DFT results

CH3CHOH adsorbed on Ir(111) precovered with 1.9 (MeCp) per nm² (1.61 nm² cell) was studied in RPBE//rev-vdW-DF2 (remark: the same calculation in rev-vdW-DF2 missed its lab check on clean surfaces; the clean surface's cell may differ in width), where its change in adsorption energy from the clean surface (positive if weaker) equals 0.30 eV. Within rev-vdW-DF2, SiH₂I adsorbed on Si-terminated Mo₃Si(110) precovered with 14.8 F per nm² (in-plane cell area 1.35 nm²) (remark: this method missed its lab check on clean surfaces; the surface itself rearranges; the layer rearranges into a lower form than its reference; an adsorbed state may be short-lived; the layer has a lower arrangement that the search missed; may include a further rebuilding of the surface; the clean surface was searched harder than the layer) is found to have a change in adsorption energy from the clean surface (positive if weaker) of 1.41 eV. Within optB88-vdW//rev-vdW-DF2, SiHCl₃ adsorbed at Co/Si-terminated CoSi(100) with 3.2 nm⁻² of pre-adsorbed Me-amd (1.56 nm² cell, Me-amd: N,N'-dimethylacetamidinate) (remark: the same calculation in rev-vdW-DF2 missed its lab check on clean surfaces; a pose with a barely broken bond is lower; an adsorbed state may be short-lived; it may split as it lands; the layer has a lower arrangement that the search missed; the clean surface's cell may differ in width; it binds differently on the clean surface) is found to have a change in adsorption energy from the clean surface (positive if weaker) of 0.47 eV. Within optB88-vdW//rev-vdW-DF2, H on RuAl(100), Al-terminated and precovered with 11.2 H adatoms/nm² (in-plane cell area 1.61 nm²) (remark: the same calculation in rev-vdW-DF2 missed its lab check on clean surfaces; the clean surface's cell may differ in width) is found to have a change in adsorption energy from the clean surface (positive if weaker) of -0.02 eV. Within rev-vdW-DF2, RhCp(CO)2 adsorbed on Rh(211) precovered with 7.9 NH per nm² (in-plane cell area 1.78 nm²) (remark: this method missed its lab check on clean surfaces; an adsorbate's ring lies on the surface, and has nearly left its metal; a bond is so stretched that an adsorbate may be little more than its pieces; it may split as it lands) is found to have a change in adsorption energy from the clean surface (positive if weaker) of 1.82 eV. SiH₃N(CH₃)₂ on N(CH₃)₂-covered, Si-terminated TaSi₂(101̄2) (N(CH₃)₂ coverage 3.9 nm⁻²) (in-plane cell area 1.53 nm²) was studied in RPBE//rev-vdW-DF2 (remark: the same calculation in rev-vdW-DF2 missed its lab check on clean surfaces; an adsorbed state may be short-lived; it may split as it lands; it binds differently on the clean surface), where its change in adsorption energy from the clean surface (positive if weaker) equals 0.83 eV. CH3 adsorbed on Ru(0001) precovered with 1.9 (MeCp) per nm² (1.59 nm² cell) was studied in optB88-vdW//rev-vdW-DF2 (remark: the same calculation in rev-vdW-DF2 missed its lab check on clean surfaces; the clean surface's cell may differ in width), where its change in adsorption energy from the clean surface (positive if weaker) equals 0.13 eV. Within RPBE//rev-vdW-DF2, HCl(ads) on θ-CuAl₂(001) (Al-term., 19.2 H/nm² preadsorbed) (in-plane cell area 1.46 nm²) (remark: the same calculation in rev-vdW-DF2 missed its lab check on clean surfaces; an adsorbed state may be short-lived) is found to have a change in adsorption energy from the clean surface (positive if weaker) of 0.08 eV. NH₂ adsorbed on the Mo(321) surface precovered with 1.2 × 10^14 C₆H₆/cm² (in-plane cell area 1.67 nm²) was studied in RPBE//rev-vdW-DF2 (remark: the same calculation in rev-vdW-DF2 missed its lab check on clean surfaces; the clean surface's cell may differ in width), where its change in adsorption energy from the clean surface (positive if weaker) equals 0.06 eV. Within r2SCAN+rVV10//rev-vdW-DF2, CH3C(C)NC adsorbed on Al/Co-terminated CoAl(110) precovered with 2.2 I per nm² (0.91 nm² cell) (remark: the same calculation in rev-vdW-DF2 missed its lab check on clean surfaces; the energy of spin polarization is rev-vdW-DF2's; the program warned about an electronic state; the slab's lower magnetic state isn't used) is found to have a change in adsorption energy from the clean surface (positive if weaker) of -0.15 eV. Within RPBE//rev-vdW-DF2, SiH₂I on CH₃O-covered, Si-terminated NbSi₂(101̄2) (CH₃O coverage 7.8 nm⁻²) (in-plane cell area 1.53 nm²) (remark: the same calculation in rev-vdW-DF2 missed its lab check on clean surfaces; the surface itself rearranges; the layer rearranges into a higher form than its reference, and a lower one may exist; an adsorbed state may be short-lived; a bond is so stretched that an adsorbate may be little more than its pieces; the clean surface was searched harder than the layer) is found to have a change in adsorption energy from the clean surface (positive if weaker) of 2.22 eV. ScCp3 adsorbed on Al/Sc-terminated Al3Sc(111) precovered with 6.9 CH3 per nm² (2.03 nm² cell) was studied in rev-vdW-DF2 (remark: this method missed its lab check on clean surfaces; it binds differently on the clean surface), where its change in adsorption energy from the clean surface (positive if weaker) equals 0.87 eV. Within r2SCAN+rVV10//rev-vdW-DF2, MoI₄ on the Si-terminated tetragonal MoSi₂(112) surface at an initial I coverage of 5.6 atoms/nm² (in-plane cell area 1.24 nm²) (remark: the same calculation in rev-vdW-DF2 missed its lab check on clean surfaces; the surface itself rearranges; an adsorbed state may be short-lived; it may split as it lands; the search may have missed a lower arrangement of the layer; it binds differently on the clean surface) is found to have a change in adsorption energy from the clean surface (positive if weaker) of 2.90 eV. AlH(CH₃) adsorbed on (110)-oriented, Al/Rh-terminated RhAl after prior adsorption of 3.0 CH₂CHCH₂ per nm² (in-plane cell area 1.01 nm²) was studied in r2SCAN+rVV10//rev-vdW-DF2 (remark: the same calculation in rev-vdW-DF2 missed its lab check on clean surfaces; a bond is so stretched that an adsorbate may be little more than its pieces), where its change in adsorption energy from the clean surface (positive if weaker) equals 0.25 eV. SiH₃N(CH₃)₂ on the Ni/Si-terminated (111) facet of NiSi after preadsorption of 1.9 Cp rings per nm² (in-plane cell area 1.54 nm²) was studied in rev-vdW-DF2 (remark: this method missed its lab check on clean surfaces; an adsorbed state may be short-lived; it may split as it lands; the clean surface's cell may differ in width), where its change in adsorption energy from the clean surface (positive if weaker) equals 0.48 eV. Within r2SCAN+rVV10//rev-vdW-DF2, SiH₃Cl on Si-terminated CoSi₂(111) pre-covered with 4.0 Cp nm⁻² (in-plane cell area 1.49 nm²) (remark: the same calculation in rev-vdW-DF2 missed its lab check on clean surfaces; the layer has a lower arrangement that the search missed; the clean surface's cell may differ in width) is found to have a change in adsorption energy from the clean surface (positive if weaker) of -0.12 eV.